Q: What does DFT (r2SCAN) give for RuPtNi₂ (100) (space group I-4m2) (7.3 Å film)?
A: The specific surface energy is 2.63 J m⁻².

Q: What does DFT (r2SCAN) give for PdSn2 (space group Fm-3m) (remark: doubtful)?
A: The DOS within ~0.4 eV of EF is 0.339 states/eV per atom.

Task: estimate the DFT (r2SCAN) result for a N(O) center (next to 1 Nb and 2 V) in VNbO₄ (space group I-4m2) (1 in 20).
Answer: spin polarization around the Fermi energy 75.58 %, net spin magnetisation per cell 6.555 μ_B and largest atomic spin magnetic moment 1.615 μ_B

Q: What does HSE12 give for a V(Al)⁰ center (site 3 of 3) in Hf₂CoAl₈ (space group P4/mmm) (33-atom cell)?
A: The DOS within ~0.4 eV of EF is 0.272 states/eV per atom.

Task: estimate the DFT (r2SCAN) result for a V(Ta)⁰ center (site 1 of 3) in HfTa₃N₆ (space group P2₁/m) (40-atom cell).
Answer: DOS within ~0.4 eV of EF 0.173 states/eV per atom

Q: What does hybrid DFT (HSE06) give for a Pb(Ga) center (site 2 of 2) in manganese gallate (space group I-4) (1 in 10) (remark: doubtful: it includes the strain energy of another functional's geometry)?
A: The substitutional energy is 4.25 eV.

Task: estimate the hybrid DFT (HSE06) result for FrTl₂Cl₃ (space group I4/mmm).
Answer: calculated max. energy gap near EF 4.099 eV and calculated highest occupied to lowest unoccupied eigenvalue gap 4.099 eV

Q: What does r2SCAN+SOC give for a Ba(La) center (12-fold site) in La₅Cu₂Bi (space group I4/mcm) (1 in 20) (remark: doubtful: it includes the strain energy of another functional's geometry)?
A: The substitutional energy is 0.35 eV.

Task: estimate the DFT-PBEsol result for a (111) film of Cs2MnBr6 (about 12 Å thick (on the ordered crystal's own axes), with K for the outermost Cs).
Answer: EA 5.37 eV

Task: estimate the hybrid DFT (HSE06) result for aluminum niobate (001) (space group P2/c) (9.7 Å film).
Answer: specific surface energy 1.40 J m⁻²

Task: estimate the r2SCAN+SOC result for a Li(Mg) center in SrMg₄Y₃ (space group P4/mmm) (1 in 16) (remark: doubtful: it includes the strain energy of another functional's geometry).
Answer: substitutional energy 0.44 eV

Q: What does hybrid DFT (HSE06) give for Hf3PdNiCuAl3 (space group P-6)?
A: The volume per atom is 16.4 Å^3/atom.